PBEsol + Landauer transport predicts that Mn at the Σ3(110) twist GB in bcc Mo (replacing Mo, 4.75 solute atoms per nm²) (remark: the same calculation in r2SCAN missed its lab check on pure metals' clean boundaries; the functionals differ widely on the added resistance; what a magnetic solute adds depends strongly on the functional; may not be converged) has a change in specific resistance relative to the clean grain boundary of 0.096 fΩ m², a resistance–area product (RA) of 0.837 fΩ m², a mean electron reflectance of 50.1 % and a Landauer conductance per unit cross-sectional area of 0.5979 ×10¹⁵ S/m².
PBEsol + Landauer transport gives Mg solute at the Σ9 (221)[1-10] STGB in fcc Rh (replacing Rh, 4.62 solute atoms per nm²) (remark: the same calculation in r2SCAN missed its lab check on pure metals' clean boundaries; may not be converged) a change in specific resistance relative to the clean grain boundary of 0.268 fΩ m², a resistance–area product (RA) of 0.675 fΩ m², a mean electron reflectance of 60.2 % and a Landauer conductance per unit cross-sectional area of 0.8922 ×10¹⁵ S/m².
r2SCAN + Landauer transport gives aluminum at a Σ7 (321)[-111] symmetrical tilt grain boundary in face-centered cubic iridium (replacing Ir, 3.62 solute atoms per nm²) (remark: this method missed its lab check on pure metals' clean boundaries; the solute changed the boundary's structure; may not be converged) a change in specific resistance relative to the clean grain boundary of 0.095 fΩ m², a resistance–area product (RA) of 0.850 fΩ m², a mean electron reflectance of 63.0 % and a Landauer conductance per unit cross-sectional area of 0.7412 ×10¹⁵ S/m².
LAK + Landauer transport gives Si at the Σ5 (001) twist grain boundary in fcc Al (substituting for Al, 2.51 solute atoms per nm²) (remark: the same calculation in r2SCAN missed its lab check on pure metals' clean boundaries; the solute changed the boundary's structure; may not be converged) a change in specific resistance relative to the clean grain boundary of 0.013 fΩ m², a resistance–area product (RA) of 0.316 fΩ m², a mean electron reflectance of 31.2 % and a Landauer conductance per unit cross-sectional area of 0.9889 ×10¹⁵ S/m².
r2SCAN + Landauer transport predicts that interstitial N at the (110) twin boundary in MnP-type NiSi (1.47 solute atoms per nm²) (remark: this method missed its lab check on pure metals' clean boundaries; may not be converged) has a change in specific resistance relative to the clean grain boundary of 0.6 fΩ m², a resistance–area product (RA) of 1.77 fΩ m², a mean electron reflectance of 51.7 % and a Landauer conductance per unit cross-sectional area of 0.2923 ×10¹⁵ S/m².
r2SCAN + Landauer transport gives the Mo-decorated Σ5 (210)[001] symmetric tilt grain boundary in bcc W (replacing W, 1.11 solute atoms per nm²) (remark: this method missed its lab check on pure metals' clean boundaries; may not be converged) a change in specific resistance relative to the clean grain boundary of 0 fΩ m², a resistance–area product (RA) of 1.42 fΩ m², a mean electron reflectance of 54.7 % and a Landauer conductance per unit cross-sectional area of 0.3857 ×10¹⁵ S/m².
PBEsol + Landauer transport gives substitutional W on the Ru site at the Σ7(321)[-111] symmetric tilt grain boundary in CsCl-type RuAl (with 1.0 solute atoms per square nanometre) (remark: the same calculation in r2SCAN missed its lab check on pure metals' clean boundaries; may not be converged) a change in specific resistance relative to the clean grain boundary of 0 fΩ m², a resistance–area product (RA) of 1.07 fΩ m², a mean electron reflectance of 59.3 % and a Landauer conductance per unit cross-sectional area of 0.5563 ×10¹⁵ S/m².